Compound  Symmetry  Theory  Formation energy [eV/atom]
HfTi7N8  Fm-3m  revTPSS  -1.82
La3Pd15Bi2  P63/mmc  r²SCAN  -0.57